The (211) surface of Zr4TiGe3 [I4/mcm] was studied in r²SCAN, where its E_vac − E_F equals 3.24 eV.

Within r²SCAN, Cu5Y3 [P-62m] is found to have a volume of 19.6 A^3/atom.

Within r²SCAN+U, TaTi3FeO10 [P42nm] is found to have a ρ of 5.57 g/cm³ and a decomposition energy ΔE_d (compound minus competing phases) of 15 meV per atom.

Within r²SCAN+U, the (111) CuBaO2 surface [Cmcm] is found to have a surface energy σ of 0.61 J/m².

Sr2Cu3NbO6 [P63/mcm] was studied in r²SCAN, where its volume equals 16.0 A^3/atom.

Within r²SCAN, TiNi2Pt10Zn3 [P4/mmm] is found to have a formation energy of -0.52 eV per atom.

GeS2 [P42/nmc] was studied in HSE06, where its calculated minimum direct band gap equals 2.44 eV.

Within HSE06, CaAl2Te4 [I422] is found to have a calculated E_g of 2.09 eV.

Within r²SCAN, Mg2Si3O8 [C2/m] is found to have a ρ of 3.69 g/cm³, a decomposition energy ΔE_d (compound minus competing phases) of 125 meV per atom and a cohesion energy of 6.02 eV per atom.

the (0001) AlTe surface [P-6m2] was studied in band alignment (HSE06, as a correction to r²SCAN+rVV10), where its min(CBO, VBO) with respect to rutile TiO2 (HSE06) equals -3.54 eV, its HSE06 hole injection barrier from rutile TiO2 equals -3.54 eV and its CBO with respect to rutile TiO2 (HSE06, lowest-energy surface) equals 1.38 eV.

Within r²SCAN+U, KMn2(PO4)3 [R-3c] is found to have a largest local moment of 2.55 μB, a magnetic polarization J of 0.00 T and an E(lowest non-FM order) − E(FM) of -11 meV per magnetic atom.

Within r²SCAN, AlPd4Sr [P4/mmm] is found to have a calculated E_g of 0.00 eV.